According to r²SCAN molecular dynamics, the recoil ejection of Al from the surface of (111)-oriented aluminum with 10.9 × 10¹⁴ oxygen atoms/cm² added to its bare surface (Al launched straight out along the surface normal, 9×Al-Al + 3×Al-O bonds, 0.68 Å under the highest atom, A = 0.83 nm², T = 0 K) (remark: not checked against measurements) has an outward kinetic energy of escaped aluminum (estimated, 9.519 eV recoil) of 0.30 eV and an outward kinetic energy of escaped aluminum (estimated, 11.54 eV recoil) of 2.65 eV.